According to r2SCAN+rVV10, C₁₅H₂₀O₃ (space group P1̄, #2) has an energy of formation of -0.25 eV per atom.

According to r²SCAN, AgCu₄As₃O₁₂ (space group C2/c, #15) has an energy of formation of -1.04 eV per atom.

According to r2SCAN+rVV10, Tl(NO₃)₃·3H₂O (space group R3̄, #148) has an energy of formation of -0.70 eV per atom.

At the r²SCAN level, Pu₂NaRb₃O₉ (space group P3̄m1, #164) shows an energy of formation of -2.29 eV per atom.

According to r²SCAN, La2Pd21Si6 (space group Fm-3m) has an energy of formation of -0.74 eV per atom.

According to r²SCAN, Ni₂Y (space group P6/mmm, #191) has an energy of formation of -0.34 eV per atom.

At the r²SCAN level, Co13Ni16 (space group I-43m) shows an energy of formation of 0.06 eV per atom.

According to r²SCAN, Mn3SiN (space group Cmcm) has an energy of formation of -0.44 eV per atom.

At the r²SCAN level, AlGaIr₂Fe₂Ti₂ (space group P4̄m2, #115) shows an energy of formation of -0.70 eV per atom.

At the r²SCAN level, In₃PtBa₃ (space group C2/m, #12) shows an energy of formation of -0.65 eV per atom.

According to r²SCAN, WBa₃O₆ (space group Fm3̄m, #225) has an energy of formation of -2.83 eV per atom.

According to r²SCAN, Zn₂AgBa₈ (space group C2/m, #12) has an energy of formation of -0.08 eV per atom.

According to r2SCAN+rVV10, LiRbSeCl₆ (space group P312, #149) has an energy of formation of -1.25 eV per atom.

According to r2SCAN+rVV10, Bi₂LaK₃S₆ (space group C2/m, #12) has an energy of formation of -1.37 eV per atom.

According to r²SCAN, AgGa5 (space group Cmmm) has an energy of formation of 0.13 eV per atom.

At the r2SCAN+rVV10 level, LiSrBi (space group Pnma) shows an energy of formation of -1.01 eV per atom.

At the r²SCAN level, ZnCo₂Ca (space group R3m, #160) shows an energy of formation of -0.02 eV per atom.

According to r²SCAN, Cu₂BiO₄ (space group Fddd, #70) has an energy of formation of -0.83 eV per atom.

According to r²SCAN, CuRh₂MgSc₄ (space group R3̄m, #166) has an energy of formation of -0.57 eV per atom.

According to r²SCAN, Be₃Cs₂Se₄ (space group Ibam, #72) has an energy of formation of -1.12 eV per atom.

According to r²SCAN, Mo₅Ta₃ (space group Immm, #71) has an energy of formation of -0.19 eV per atom.

At the r²SCAN level, GaCo₂Hf₂ (space group P4/mbm, #127) shows an energy of formation of -0.36 eV per atom.

According to r2SCAN+rVV10, ZrTe₂At₂ (space group P1̄, #2) has an energy of formation of -0.71 eV per atom.

At the r²SCAN level, Rb₂Al₂O₉As₂ (space group P1̄, #2) shows an energy of formation of -2.23 eV per atom.

At the r²SCAN level, YAg2GeSe4 (space group Cm) shows an energy of formation of -0.76 eV per atom.

According to r2SCAN+rVV10, Mg₂CaBr₆ (space group C2/m, #12) has an energy of formation of -1.89 eV per atom.

According to r²SCAN, AgPuP₂O₈ (space group P1̄, #2) has an energy of formation of -2.30 eV per atom.

According to r2SCAN+rVV10, GaYPo₂ (space group R3̄m, #166) has an energy of formation of -0.81 eV per atom.

At the r²SCAN level, Pt₈Fe (space group I4/mmm, #139) shows an energy of formation of -0.17 eV per atom.

According to r²SCAN, YTbSi₂O₇ (space group C2, #5) has an energy of formation of -3.51 eV per atom.

At the r²SCAN level, PdZr3S6 (space group R-3) shows an energy of formation of -1.59 eV per atom.

According to r²SCAN, Sc2TiSnC (space group P4/mmm) has an energy of formation of -0.80 eV per atom.